compound; space group; case; theory; remark; result; experiment
Cd2HgSeTe2; P3m1; -; PBEsol; -; "c33 71.77 GPa; c44 12.61 GPa; Poisson's ratio (Voigt–Reuss–Hill average) 0.356"; -
ε-GaSe; -; two-dimensional structure, thickness 1 layer; HSE06@PBE; -; theoretical direct band gap 2.954 eV; bulk GaSe (ε, P-6m2): smallest direct gap = 2.13 eV (single crystal, 4.2 K, magneto-optical absorption)
titanium tin oxide TiSnO4; No. 65; -; rev-vdW-DF2; doubtful: it includes the strain energy of another functional's geometry; E_form -2.53 eV per atom; -
nickel palladium silicide NiPdSi2; No. 4; -; PBEsol; -; near-Fermi-level density of states (DOS, window half-width ≈ 0.2 eV) 0.297 states/eV per atom; -